{"compound": "Hf2ZnC", "space_group": "R3m", "method": "DFT (r2SCAN)", "theoretical band gap with spin-orbit coupling [eV]": 0.00}
{"compound": "Ag2AuAsTe4", "space_group": "P2/m", "method": "r²SCAN+rVV10", "interband ε2 (0.5 eV)": 24, "interband ε2 (0.75 eV)": 43, "interband ε2 (1 eV)": 45, "interband ε2 (1.25 eV)": 52, "interband ε2 (1.5 eV)": 48, "interband ε2 (2 eV)": 37}
{"compound": "La3Al2Si3", "space_group": "#63", "method": "DFT (r2SCAN)", "states at the Fermi level per eV per atom of its element (La 5d)": 0.60, "states at the Fermi level per eV per atom of its element (La 4f)": 0.080, "states at the Fermi level per eV per atom of its element (Al 3p)": 0.21, "states at the Fermi level per eV per atom of its element (Si 3p)": 0.17}
{"compound": "Gd2Cu2In", "space_group": "P4/mbm", "method": "DFT (r2SCAN)", "electrons per atom (filled shells, In 5s)": 1.2, "band centre from the Fermi level (filled shells, In 5s) [eV]": -5.68, "electrons per atom (filled shells, In 5p)": 2.5, "band centre from the Fermi level (filled shells, In 5p) [eV]": -1.99}